chalcopyrite BeGeAs2
functional: hybrid DFT (HSE06)
cell volume per atom: 19.7 Å³ per atom

Ba3 N2 [R-3c, No. 167]
functional: DFT (r2SCAN)
cell volume per atom: 26.5 Å³ per atom